{"formula": "1,3-butadiene adsorbed on α-cristobalite SiO2(101) with 4.9 single silanols per nm²", "case": "undissociated, 0.61 molecules/nm²", "xc": "ωB97M-V//r2SCAN+rVV10", "remark": "the same calculation in r2SCAN+rVV10 missed its lab check", "ΔE_ads (negative means binding) [eV]": -0.47}
{"formula": "CH3Cl adsorbed on Mo(321)", "xc": "r2SCAN+rVV10//rev-vdW-DF2", "remark": "the same calculation in rev-vdW-DF2 missed its lab check", "binding energy to the surface (negative if bound) [eV]": -1.03, "formation energy referenced to gas-phase CH4, HCl and H2 [eV]": -0.08}
{"formula": "hexafluorobutadiene adsorbed on Si(111), with one H on each top Si atom", "case": "undissociated, 0.87 molecules/nm²", "xc": "rev-vdW-DF2//r2SCAN+rVV10", "remark": "not checked against measurements", "ΔE_ads (negative means binding) [eV]": -0.28}
{"formula": "SiH3(NMe2) adsorbed on bare monoclinic HfO2(001)", "case": "undissociated, 0.95 molecules/nm²", "xc": "RPBE-D3//r2SCAN+rVV10", "remark": "not checked against measurements; the surface is metastable, as it has a lower form; at best metastable, as a reacted form is lower in r2SCAN+rVV10; a bond of the surface opens", "ΔE_ads (negative means binding) [eV]": -1.48}